DFT results

- tetragonal GaNb4Ge (space group P4/mcc): DFT-r2SCAN density of states within about 0.4 eV of the Fermi level 0.653 states/eV per atom
- Hf2Mo3Si4 (space group P21/c): PET-OMAD-S (machine-learned potential) lowest optical phonon at the zone centre (negative if imaginary) 92.10 cm⁻¹
- Rh5Pt7 (space group C2/m), Pd substituting for Pt (next to 6 Pt and 6 Rh), 1 in 21: OFR2 (remark: doubtful: it includes the strain energy of another functional's geometry) substitution energy 0.11 eV
- Mg3Si2, thin (100)-oriented layer, thickness of about 8 Å, with substitution of the outermost Mg by In: PBEsol+D3(BJ) work function 3.88 eV